Simulation summary

## 6R-lead iodide, free-standing 2D crystal, 2 layers
revPBE+D3(BJ) results
VBM depth below vacuum: 6.12 eV

## calcium carbide-II, (010) surface plane, 4.1 Å film
GGA-PBEsol results
VBM depth below vacuum: 5.87 eV

## BiSbSe3, bismuth-site arsenic in a sheet, 1 in 7
GGA-PBEsol results
VBM depth below vacuum: 5.58 eV

## beta-Si3N4 in P63/m, (0001) surface, 5.8 Å film
PBE0@PBE results
VBM depth below vacuum: 7.46 eV

## trigonal ordered In0.5Ga0.5Se0.5Te0.5 in P3m1, free-standing 2D crystal, 1 layer
HSE06@PBE results
remark: doubtful
VBM depth below vacuum: 5.49 eV

## orthorhombic ordered Sn0.5Si0.5O2 in Pmn21, (100) surface plane, 4.5 Å film
PBE+D3(BJ) results
remark: doubtful: the cell's symmetry or starting geometry may have kept it from a lower structure
VBM depth below vacuum: 6.91 eV

## rhombohedral SnZnSSe in R3m, free-standing 2D crystal, 2 layers
rev-vdW-DF2 results
remark: doubtful
VBM depth below vacuum: 5.43 eV

## YAgTe2 in P-421m, (100) surface, 3.5 Å film
r²SCAN results
VBM depth below vacuum: 5.20 eV